DFT results

PBEsol predicts that Au2KAsSe4 in No. 23 (remark: doubtful: two programs disagree under PBEsol) has a V/N of 27.8 Å3/atom.

PET-OMat-S (machine-learned potential) gives the Sc-Ni-Zn compound Sc3NiZn2 in No. 65 a V/N of 17.7 Å3/atom.